Calculated properties

[vdW-DF-cx] CaLaIr4As4 [P4/mmm]: density of states within about 0.2 eV of the Fermi level = 0.513 states/eV per atom
[LDA] SrPdGe3 [I4mm]: density of states within about 0.2 eV of the Fermi level = 0.354 states/eV per atom
[HSE06] PdAgZnGa [F-43m]: density of states within about 0.2 eV of the Fermi level = 0.244 states/eV per atom, mean Fermi velocity = 13.70 10⁵ m/s, shear modulus (Hill average) = 29.97 GPa, Young's modulus (Hill average) = 83.00 GPa, elastic constant C11 = 133.3 GPa, elastic constant C12 = 112.9 GPa
[r²SCAN] Co2CuAl3 [P4/mmm]: density of states within about 0.2 eV of the Fermi level = 0.372 states/eV per atom